DFT results

Task: estimate the HSE06 result for rhombohedral In$_2$Al$_2$P$_3$Sb (space group R3m).
Answer: conduction-band effective mass 0.13 m0

Task: estimate the mBEEF result for trigonal Ba$_3$HfTi$_2$O$_9$ (space group P$\bar{3}$m1).
Answer: conduction-band effective mass 0.73 m0

Q: What does BEEF-vdW give for monoclinic La$_2$TaNbSe$_8$ (space group C2) (remark: doubtful: the gap is so narrow that the bands may be inverted)?
A: The conduction-band effective mass is 0.46 m0.

Q: What does r²SCAN+SOC give for orthorhombic Na$_3$Sr$_2$CaAsSb$_2$ (space group Amm2)?
A: The conduction-band effective mass is 0.26 m0.

Task: estimate the SCAN result for cubic Ba$_6$SnS$_8$ (space group Fm$\bar{3}$m).
Answer: conduction-band effective mass 0.42 m0

Task: estimate the optB88-vdW result for monoclinic Mg$_2$Zn$_4$S$_2$TeSe$_3$ (space group C2).
Answer: conduction-band effective mass 0.14 m0

Q: What does r²SCAN-L give for Hg3Al3Sb3SO2 (space group Cm)?
A: The conduction-band effective mass is 0.25 m0.

Task: estimate the r²SCAN result for Zn2Cd3SeS4 (space group Cm).
Answer: conduction-band effective mass 0.15 m0

Task: estimate the r²SCAN result for monoclinic CaCdVO$_4$ (space group Cm).
Answer: conduction-band effective mass 2.56 m0

Task: estimate the HSE06 result for Ga3BN3As (space group P3m1).
Answer: conduction-band effective mass 0.21 m0

Q: What does MS1 give for SnZnSeTe (space group P63mc) (remark: doubtful)?
A: The conduction-band effective mass is 0.32 m0.

Task: estimate the PBEsol result for orthorhombic IrNbHf₂O₈ (space group Cmm2, #35) (remark: doubtful).
Answer: conduction-band effective mass 0.65 m0

Q: What does LDA give for rhombohedral Al$_2$PbBr$_6$ (space group R3)?
A: The conduction-band effective mass is 1.35 m0.

Q: What does r²SCAN give for monoclinic LaAuS$_2$ (space group P2$_1$/m)?
A: The conduction-band effective mass is 0.55 m0.

Q: What does PBEsol give for BaSbAsO6 (space group P312)?
A: The conduction-band effective mass is 0.43 m0.

Q: What does MS0 give for rhombohedral Na$_2$TlInF$_6$ (space group R3)?
A: The conduction-band effective mass is 0.81 m0.